DFT results

| compound | system | theory | remark | contact hyperfine parameter for O-17 [MHz] | ¹⁷O hyperfine principal value (smallest in magnitude) [MHz] | ¹⁷O hyperfine principal value (intermediate in magnitude) [MHz] | principal ¹⁷O hyperfine coupling constant of largest magnitude [MHz] |
|---|---|---|---|---|---|---|---|
| amorphous In-Ga-Zn oxide (In:Ga:Zn = 1:4:1) | O atom (neighbours Ga at 1.86 Å (which has 4 O), Ga at 1.90 Å (3 O), In at 2.25 Å (6 O); 2.49 Å from the defect) at an O vacancy with one H 3.0 Å away (charge 0; as a hydroxyl; the missing O was bonded to 1 In and 2 Ga; the metals nearest to the vacant site are Ga at 1.4 Å, In at 1.7 Å, Ga at 1.7 Å, Ga at 3.3 Å and Ga at 3.4 Å) | HSE06 on r2SCAN geometries | not checked against measurements; a learned potential made the glass; it may ionize in a larger cell | -49.6 | -44.1 | -44.5 | -60.1 |
| amorphous multicomponent oxide with In, Ga and Zn cations in a mole ratio of 2:1:3 | O atom (neighbours Zn at 1.95 Å (which has 2 O), Zn at 2.06 Å (4 O), In at 2.23 Å (6 O), In at 2.28 Å (6 O); 3.77 Å from the defect) at an O vacancy holding one H (charge 0; as H on metal; the missing O was bonded to 1 In and 2 Zn; nearest metals Zn at 1.9 Å, In at 2.2 Å, Zn at 2.2 Å, In at 2.8 Å and Zn at 3.1 Å) | DFT-r2SCAN | not checked against measurements; a learned potential made the glass; it may ionize in a larger cell; this form is never the stable one in HSE06 | -66.6 | -57.2 | -57.4 | -85.3 |